Simulation summary

| formula | space group | system | functional | result |
|---|---|---|---|---|
| SnTe (tin(II) telluride) | Pnma | - | PET-OMat-S (machine-learned potential) | lowest optical phonon at the zone centre (negative if imaginary) 21.17 cm⁻¹ |
| NaInSiF6 | P312 | - | r2SCAN0+SOC | calculated band gap 6.15 eV |
| BaAgZn2Ga | Imm2 | at 3 GPa | AM05 | calculated band gap 0.00 eV |
| Al2AsSb | P3m1 | +0.5% biaxial strain in the (0001) plane | r2SCAN+rVV10 | energy relative to the unstrained cell 0.575 meV/atom; mean in-plane stress, positive in tension 0.722 GPa |
| ZnGa2Se3S | Cm | - | PET-OMat-S+D3(BJ) (machine-learned potential) | formation energy -0.67 eV/atom |
| TiMoGeSi3 | C2 | - | DFT (r2SCAN) | formation energy -0.39 eV/atom |
| Ru2NiAl3 | P-3m1 | at 2.5 GPa | hybrid DFT (HSE06) | lowest optical phonon at the zone centre (negative if imaginary) 208.6 cm⁻¹ |
| LiYPtSn | F-43m | - | MS2 | volume 18.5 Å³/atom |